## W2SSe2Te (P3m1), P3m1 order with 17% unlike pairs
LDA results
remark: doubtful: it includes the strain energy of another functional's geometry
formation energy: -0.55 eV/atom

## ordered Si1.5Ge0.5C (I-4m2)
LDA results
bulk modulus: 158 GPa